Simulation summary

| Formula | Symmetry | expt. | Functional | Remark | E_f [eV per atom] |
|---|---|---|---|---|---|
| In2Te3 | I41md | In2Te3 (F-43m): formation enthalpy -192 kJ/mol | DFT (LDA) | doubtful: it includes the strain energy of another functional's geometry | -0.2 |
| strontium barium niobium oxide SrBaNb2O6 | P4/mmm | - | DFT (PBEsol) | - | -3.0 |
| gold tin antimonide Au12Sn3Sb | Fmm2 | - | DFT (r2SCAN) | doubtful: it includes the strain energy of another functional's geometry | 0.0 |
| hafnium vanadium carbide HfV2C2 | Immm | - | r2SCAN-L | - | -0.7 |
| Ni3Cd | Pmm2 | - | DFT (LDA) | - | 0.1 |
| Ta-Cu compound TaCu | R-3m | - | PET-MAD-S 1.6 (machine-learned potential) | - | 0.4 |
| lanthanum manganese ruthenium phosphide LaMnRuP2 | F222 | - | DFT (r2SCAN) | - | -1.0 |
| strontium cadmium tin germanide Sr3Cd2SnGe | C2/m | - | GAM | doubtful: it includes the strain energy of another functional's geometry | -0.1 |
| C10H8P3O6V | C2 | - | HSE06+D3(BJ) | doubtful: it includes the strain energy of another functional's geometry | -0.3 |
| Mg-Pd-Ag compound MgPd2Ag | P4/mmm | - | MS1 | doubtful: it relaxed to a cell whose proportions differ from the given one's by over 8% | -0.5 |
| cadmium tin sulfide Cd4Sn3S7 | Imm2 | - | rev-vdW-DF2 | doubtful: it includes the strain energy of another functional's geometry | -0.6 |
| C12H4F4Cl2O2 | P-1 | - | r2SCAN+D3(BJ) | - | -0.5 |